Simulation summary

* copper sulfide Cu6S5 (No. 164): r2SCAN meta-GGA net magnetic moment 0.1 μB/atom
* CsAs3F10 (No. 8): r2SCAN meta-GGA theoretical least direct gap 4.92 eV
* rubidium vanadium fluoride Rb3VF5 (No. 193): r2SCAN+U density 4.16 g/cm³, energy above competing phases 116 meV/atom
* fcc nickel, NSP calculation: r2SCAN meta-GGA density 9.38 g/cm³, cohesive energy 4.53 eV/atom, states at Fermi level 3.422 per eV per atom; vs expt.: Ni (Fm-3m): cohesive energy 4.46 eV per atom; Ni (cubic, Fm-3m): density 8.9 g/cm³ (293 K)
* bismuth manganese iron oxide Bi2MnFeO6 (No. 8): r2SCAN+U+rVV10 density 8.00 g/cm³, energy above competing phases 55 meV/atom
* CeSc2Si2H (No. 139): r2SCAN meta-GGA density 4.37 g/cm³, energy above competing phases 70 meV/atom, cohesive energy 4.69 eV/atom, states at Fermi level 1.01 per eV per atom
* sodium vanadium nitride NaVN2 (No. 122): derived from VASP (r2SCAN) and from the RPA on formation and cohesion (on r2SCAN's orbitals) excess of the RPA's formation energy over the functional's 0.26 eV per atom
* gadolinium manganese iron carbide Gd2MnFeC4 (No. 6): r2SCAN meta-GGA formation energy -0.3 eV/atom
* potassium iron telluride KFeTe2 (No. 12): r2SCAN meta-GGA density 4.13 g/cm³, cohesive energy 3.13 eV/atom
* Tl2TiOBr4 (No. 99): HSE06 hybrid DFT theoretical band gap 2.7 eV
* rubidium strontium tantalum oxide RbSr2Ta3O10 (No. 123): r2SCAN meta-GGA bulk modulus 103 GPa
* YSc5Al2 intermetallic (No. 38): DFT (PBE) density 3.36 g/cm³, energy above competing phases 26 meV/atom, cohesive energy 4.20 eV/atom, states at Fermi level 1.49 per eV per atom
* barium molybdenum oxide BaMoO3 (No. 123): r2SCAN+U volume 14 Å³/atom
* Cu2Sb-type manganese aluminum germanide (No. 129): r2SCAN+rVV10 formation energy -0.2 eV/atom
* Na2NiSe2 (C2/m), double counting: fixed, kelvin: 600: PBEsol+DMFT at 600 K with a fixed double counting magnetic ions' share of the states at the poorer edge of the gap by DMFT, taken as 0 if there is no gap or a wide band sets it 0.0 %
* ReNi intermetallic (No. 51): DFT (PBE) shear modulus 103.3 GPa, Young's modulus 277 GPa
* barium calcium bromide BaCa2Br6 (No. 60): r2SCAN+rVV10 net magnetic moment 0.0 μB/atom
* Lu2BiInO6 (R3): r2SCAN+U formation energy -2.7 eV/atom
* ZrTeI (No. 216): r2SCAN+rVV10 theoretical least direct gap 0.38 eV
* rhombohedral ferric fluoride: r2SCAN+U largest atomic moment 4.08 μB, magnetisation 0.00 T, lead of parallel spins over the best other order -134.6 meV per magnetic atom; vs expt.: ordered moment 4.45 μB (rhombohedral, for Fe, neutron diffraction), saturation magnetisation 0.00402 T (300 K, weak ferromagnetic moment)
* barium strontium fluoride Ba3SrF8 (No. 139): PBE0 theoretical least direct gap 9.58 eV, density 4.75 g/cm³, energy above competing phases 10 meV/atom
* GeF2 (P41212): r2SCAN+rVV10 formation energy -2.2 eV/atom; vs expt.: GeF2 (P212121): formation enthalpy -157.35 kcal/mol, or -2.2745 eV/atom (298 K)
* lutetium scandium oxide (No. 161): r2SCAN meta-GGA density 7.10 g/cm³, energy above competing phases 39 meV/atom, cohesive energy 7.20 eV/atom
* cesium palladium oxide Cs2PdO2 (No. 71): r2SCAN+rVV10 theoretical band gap 1.1 eV
* cubic SrTiO3 (Pm-3m): DD-r2SCANH with spin-orbit coupling excess of the least direct gap over the band gap by DD-r2SCANH 0.35 eV
* monoclinic FePO4 (P21/c): r2SCAN+U formation energy -2.2 eV/atom; vs expt.: FePO4 (heterosite, Pnma): formation enthalpy -299.6 kcal/mol
* Li2CdSiS4 (No. 7): HSEsol theoretical least direct gap 4.47 eV, density 2.88 g/cm³, energy above competing phases -31 meV/atom; vs expt.: Li2CdSiS4 (orthorhombic, Pmn21): band gap 3.76 eV, density 2.88 g/cm³ (X-ray density)
* zirconium copper hydride Zr2CuH2 (No. 139): r2SCAN meta-GGA density 6.60 g/cm³, energy above competing phases 41 meV/atom, states at Fermi level 0.68 per eV per atom
* lithium strontium vanadate (No. 14): r2SCAN meta-GGA formation energy -2.9 eV/atom
* MnO(SeO3) (No. 11): r2SCAN+rVV10 formation energy -1.3 eV/atom
* Yb4Bi3 intermetallic (No. 220): DFT (PBE) net magnetic moment 0.0 μB/atom
* HfCoSn (P-62m): r2SCAN meta-GGA largest atomic moment 1.24 μB, magnetisation 0.00 T, size of the spin polarisation at Fermi level 0.0 %, lead of parallel spins over the best other order -73 meV per magnetic atom